Computed values

compound & symmetry & case & method & remark & ionization energy [eV] \\
\hline
cesium nonachlorodibismuthate (0001) surface & P321, No. 150 & 9.4 Å thick & PBEsol+D3 & - & 6.34 \\
CdZn4S2Se3 & R3m & (11-20) surface, 4.0 Å film & mBEEF & - & 6.37 \\
Al3AsGaN3 (11-20) surface & P3m1, No. 156 & 4.9 Å thick & HSE & - & 5.23 \\
ordered In0.5Ga0.5P (110) surface & Pmc21, No. 26 & 10.3 Å thick & HSE12s & - & 5.65 \\
Ge2Si3Sn (100) surface & I-4m2, No. 119 & H-terminated 4.0 Å slab & HSE & - & 4.96 \\
Cd3Hg2S4Se & I-4m2 & (100) surface, 8.3 Å film & HSE & - & 6.10 \\
barium indium oxide (001) surface & C2/m, No. 12 & 5.9 Å thick & optB86b-vdW & - & 5.12 \\
LiNaSe2Zn (110) surface & C2/m, No. 12 & 7.6 Å thick & HISS & - & 6.20 \\
CdI2-type hafnium(IV) sulfide & - & two-dimensional (2D) nanosheet, 1-layer & PBE0@PBE & - & 7.29 \\
ordered In0.4Al0.6P0.8Sb0.2 (11-20) surface & R3m, No. 160 & 4.1 Å thick & DFT-LDA & - & 5.59 \\
ordered In0.4Al0.6P0.6Sb0.4 (11-20) surface & R3m, No. 160 & 8.3 Å thick & HISS & - & 5.56 \\
ordered Sn0.5Ge0.5O2 (100) surface & I41md, No. 109 & 9.8 Å thick & r²SCAN & doubtful: the cell isn't fully relaxed & 7.41 \\
Ag2SiS3 & Cmc21 & (100) surface, 11.4 Å film & HSE & - & 6.40 \\
HfPtSe6Sn & R3, No. 146 & two-dimensional (2D) nanosheet, 1-layer & optB88-vdW & - & 5.91 \\
F8NiY2 (110) surface & C2/m, No. 12 & 11.0 Å thick & PBEsol+U & - & 6.78 \\
MnSn4Te5 & I4 & (110) surface, 13.8 Å film & GGA-PBEsol & not the ground state & 4.12 \\
Cd5ZnSe6 & P31m & (10-10) surface, 19.1 Å film & EV93 & - & 5.37 \\
ordered Mg0.5Hg0.5I (11-20) surface & R-3m, No. 166 & 6.1 Å thick & GGA-PBEsol & - & 5.78 \\
CaMgP & I4/mmm & (100) surface, 8.2 Å film & DFT-LDA & - & 3.36 \\
FIRb (101) surface & I4/mmm, No. 139 & 8.1 Å thick & r²SCAN & - & 4.47 \\
AlHSiSr (11-20) surface & P3m1, No. 156 & 8.4 Å thick & r²SCAN & - & 4.17 \\
Ba2F6Mg (10-10) surface & P-3m1, No. 164 & 9.9 Å thick & HSE12+SOC & - & 7.73 \\
AlBN2 (100) surface & P-4m2, No. 115 & 7.0 Å thick & HSE12s & - & 6.45 \\
ClF2NaSn (001) surface & P21/m, No. 11 & 7.7 Å thick & HSE & - & 6.58 \\